First-principles data

| Formula | System | Method | Remark | Stable charge state at the a-Si3N4 VBM [e] | Charge state of lowest formation energy at the conduction band minimum of amorphous Si3N4 [e] |
|---|---|---|---|---|---|
| a Si dangling bond (backed by three N) with As in place of the Si near the interface of SiO2 on Si3N4 | 6.8 Å into the amorphous Si3N4 from interface 1 | hybrid DFT (HSE06) | one site in one model; shallow levels aren't counted | 2 | -2 |